First-principles data

- Zn2Ga2Sn [I4/mmm]: DFT (r2SCAN) average Zn Bader charge 0.08 e, average Ga Bader charge -0.23 e, average Sn Bader charge 0.29 e
- CuFe2Cl6 [Cc]: r²SCAN+U+rVV10 average Cu Bader charge 0.95 e, average Fe Bader charge 1.36 e, average Cl Bader charge -0.61 e
- CaCuSi3Sr [No. 69]: DFT (r2SCAN) average Sr Bader charge 1.36 e, average Ca Bader charge 1.42 e, average Cu Bader charge -0.57 e, average Si Bader charge -0.74 e
- Ge2Ni9Ta [No. 123]: DFT (r2SCAN) average Ta Bader charge 1.37 e, average Ni Bader charge -0.19 e, average Ge Bader charge 0.17 e
- Mn3Cr2Te8 [P-3m1]: r²SCAN+rVV10 average Mn Bader charge 0.92 e, average Cr Bader charge 0.94 e, average Te Bader charge -0.58 e
- Br6Rb2U [No. 14]: r²SCAN+U average Rb Bader charge 0.87 e, average U Bader charge 2.25 e, average Br Bader charge -0.67 e
- CsRb2LuTe3 [C2/m]: r²SCAN+rVV10 average Cs Bader charge 0.77 e, average Rb Bader charge 0.80 e, average Lu Bader charge 1.72 e, average Te Bader charge -1.36 e
- B6CrO18ScSr6 [No. 148]: r²SCAN+U average Sr Bader charge 1.65 e, average Sc Bader charge 2.16 e, average Cr Bader charge 1.92 e, average B Bader charge 2.39 e, average O Bader charge -1.58 e